First-principles data

compound	space group	case	experiment	method	remark	result
BN	F-43m	interstitial arsenic atom	-	r²SCAN with HSE06 band edges	a lower state may be missing; not converged with the cell's size; an unsure finite-size correction; the host's gap may be too narrow; the guest may have taken a host atom's site	transition level above valence band (+3/+1) 1.61 eV; transition level below conduction band (+3/+1) 4.18 eV
zinc-blende InAs	F-43m	Ni on In's site	-	DFT-HSE06	spin-orbit coupling matters here, and is left out; may be too deep; less sure for a partly filled d or f shell; this method missed its lab check	transition level above valence band (0/-1) 0.19 eV; transition level below conduction band (0/-1) 0.24 eV
α-N4Si3	-	rhenium at the silicon position, on the 6c site with 4 N neighbours at a mean 1.74 Å	-	r²SCAN with HSE06 band edges	spin-orbit coupling matters here, and is left out; less sure for a partly filled d or f shell; an unsure finite-size correction; the carriers may be the host's own; a charge may not be stable; the host's gap may be too narrow	transition level above valence band (-3/-4) 5.81 eV; transition level below conduction band (-3/-4) 0.32 eV
Cr substitutional at the S site of freestanding single-layer 2H-WS2	-	-	-	DFT-HSE06	such values missed their lab check	transition level above valence band (+1/0) 0.62 eV; transition level below conduction band (+1/0) 1.74 eV; transition level relative to the vacuum level (+1/0) -5.49 eV; transition level above valence band (0/-1) 1.71 eV; transition level below conduction band (0/-1) 0.66 eV; transition level relative to the vacuum level (0/-1) -4.41 eV
diamond cubic Si	Fd-3m	Au on Si's site, in its lowest form at each charge	Si (Fd-3m): defect level above the valence band 0.62 eV (for Au, acceptor)	DFT-r2SCAN	the spin is unsure	transition level above valence band (0/-1) 0.46 eV; pressure coefficient of the transition level's height above the valence band (0/-1) -2 meV/GPa; pressure coefficient of the transition level's depth below the conduction band (0/-1) -16 meV/GPa
Al3N4Y	Cm	silicon at the yttrium position, an ordered alloy	-	r²SCAN with HSE06 band edges + a hydrogenic model with r²SCAN's band mass	the host's gap may be too narrow; this method missed its lab check	transition level above valence band (+1/0) 3.67 eV; transition level below conduction band (+1/0) 0.04 eV
MgAl2O4 spinel	Fd-3m	B on Al's site	-	DFT-HSE06	the host's gap may be too narrow	transition level above valence band (+1/0) 1.12 eV; transition level below conduction band (+1/0) 6.07 eV; transition level above valence band (0/-2) 6.86 eV; transition level below conduction band (0/-2) 0.32 eV
α-quartz O2Si	P3_221	vacancy–hafnium complex (V_O–Hf_Si), net spin 0 μB at charge 0 and 1 μB at charge -1	-	DFT-r2SCAN	the same atoms are lower as another defect; this method missed its lab check	transition level above valence band (0/-1) 6.14 eV; transition level below conduction band (0/-1) 0.47 eV
single-atom Sn adsorbate on free-standing puckered SnSe monolayer	-	-	-	rev-vdW-DF2	such values missed their lab check	transition level above valence band (+2/+1) 0.40 eV; transition level below conduction band (+2/+1) 0.61 eV; transition level relative to the vacuum level (+2/+1) -4.13 eV; transition level above valence band (+1/0) 0.43 eV; transition level below conduction band (+1/0) 0.58 eV; transition level relative to the vacuum level (+1/0) -4.11 eV
ordered Ge0.25Si0.75	P-4m2	gadolinium at the silicon position, an ordered alloy, on the 2g site with 2 Si + 2 Ge neighbours at a mean 2.38 Å	-	DFT-HSE06	a charge may not be stable; this method missed its lab check; 4f levels left out	transition level above valence band (+1/0) 0.21 eV; transition level below conduction band (+1/0) 0.71 eV; transition level above valence band (0/-1) 0.44 eV; transition level below conduction band (0/-1) 0.48 eV
cubic O3Y2	Ia-3	interstitial platinum atom	-	DFT-HSE06	a lower state may be missing; spin-orbit coupling matters here, and is left out; less sure for a partly filled d or f shell; the host's gap may be too narrow; this method missed its lab check	transition level above valence band (+2/0) 2.42 eV; transition level below conduction band (+2/0) 3.23 eV; transition level above valence band (0/-2) 4.02 eV; transition level below conduction band (0/-2) 1.63 eV
diamond-cubic Ge	-	substitutional cadmium	Ge (Fd-3m): defect level above the valence band 0.15 eV (for Cd, acceptor), defect level above the valence band 0.06 eV (for Cd, 300 K, acceptor), defect level above the valence band 0.06 eV (for Cd, double acceptor, first ionization level), defect level above the valence band 0.06 eV (for Cd, double acceptor, first ionization)	DFT-HSE06	an unsure finite-size correction; spin-orbit coupling matters here, and is left out; may be too deep; a charge may not be stable; this method missed its lab check	transition level above valence band (0/-1) 0.24 eV; transition level below conduction band (0/-1) 0.52 eV; transition level above valence band (-1/-2) 0.47 eV; transition level below conduction band (-1/-2) 0.29 eV
4H-CSi	P6_3mc	hydrogen–phosphorus complex (H_i–P_C), in its lowest form at each charge	-	DD-r²SCAN	the pair may not be bound; not checked against measurements	transition level above valence band (+2/0) 1.24 eV; pressure coefficient of the transition level's height above the valence band (+2/0) -3 meV/GPa; pressure coefficient of the transition level's depth below the conduction band (+2/0) 6 meV/GPa
InAl7N8	Cm	interstitial Ru, an ordered alloy	-	DFT-HSE06	a lower state may be missing; less sure for a partly filled d or f shell; the host's gap may be too narrow; this method missed its lab check	transition level above valence band (+3/+2) 0.47 eV; transition level below conduction band (+3/+2) 4.08 eV; transition level above valence band (+2/+1) 3.22 eV; transition level below conduction band (+2/+1) 1.33 eV
an extra Ga atom in amorphous silicon oxycarbide with 9% C and no H	-	mean over cells' lowest sites	-	PBEsol on r²SCAN geometries	not checked against measurements; the glass is a bond-switching model	transition level above valence band (+1/0) 3.19 eV
one excess Al atom in hydrogenated a-SiCN at 39 at.% H	-	mean over cells' lowest sites	-	DFT-r2SCAN	not checked against measurements; the glass is a bond-switching model; charge or spin leaves the guest in some cells	transition level above valence band (+1/0) 2.42 eV